DFT results

r²SCAN predicts that NiCu2Au (I-4m2, No. 119) has an average partial charge on nickel by Bader partitioning of 0.14 e, an average partial charge on copper by Bader partitioning of 0.21 e and an average partial charge on gold by Bader partitioning of -0.56 e.